{"compound": "ZnHgO2", "space_group": "C2/c", "method": "r²SCAN", "remark": "without LO-TO splitting", "top zone-centre optical mode [cm^-1]": 615}
{"compound": "BaAsH", "space_group": "P21/m", "method": "HSE", "remark": "without LO-TO splitting", "top zone-centre optical mode [cm^-1]": 1997}
{"compound": "MgYIr2Ga2", "space_group": "P-3m1", "method": "MACE-MPA-0 (machine-learned potential)", "remark": "without LO-TO splitting", "top zone-centre optical mode [cm^-1]": 259}
{"compound": "CuIn", "space_group": "P6_3/mmc", "method": "MACE-MPA-0 (machine-learned potential)", "remark": "without LO-TO splitting", "top zone-centre optical mode [cm^-1]": 206}
{"compound": "VNi2Ag", "space_group": "P4/mmm", "system": "on the lattice of VPd2Ag", "method": "HSE", "remark": "without LO-TO splitting", "top zone-centre optical mode [cm^-1]": 238}
{"compound": "LiRuF6", "space_group": "P312", "system": "+3% biaxial strain in the (11-20) plane, other dimensions held", "method": "CHGNet 0.3.0 (machine-learned potential)", "remark": "without LO-TO splitting", "top zone-centre optical mode [cm^-1]": 591}
{"compound": "In7P4Sb3", "space_group": "R3m", "method": "PET-OMAD-S (machine-learned potential)", "remark": "without LO-TO splitting", "top zone-centre optical mode [cm^-1]": 310}
{"compound": "MgYAuGa", "space_group": "F-43m", "method": "PET-MAD-S 1.6 (machine-learned potential)", "remark": "without LO-TO splitting", "top zone-centre optical mode [cm^-1]": 208}